Computed values

1. Cu<sub>2</sub>AlGaSe<sub>2</sub>Te<sub>2</sub> (C2): r2SCAN enthalpy of formation -0.5 eV atom⁻¹
2. Pt<sub>4</sub>PdAu (P4/mmm): vdW-DF2 (remark: doubtful: it includes the strain energy of another functional's geometry) enthalpy of formation 0.2 eV atom⁻¹
3. La<sub>6</sub>CoSn<sub>2</sub> (P-62m): HSE06 (remark: doubtful: it includes the strain energy of another functional's geometry) enthalpy of formation -0.4 eV atom⁻¹
4. CuAu2Te4 (C2/m): r2SCAN (remark: doubtful: it includes the strain energy of another functional's geometry) enthalpy of formation 0.0 eV atom⁻¹